Computed values

When Ti4H3F5 [P-43m, no. 215] is calculated with r2SCAN meta-GGA (remark: doubtful: it includes the strain energy of another functional's geometry), the formation energy is -1.78 eV per atom.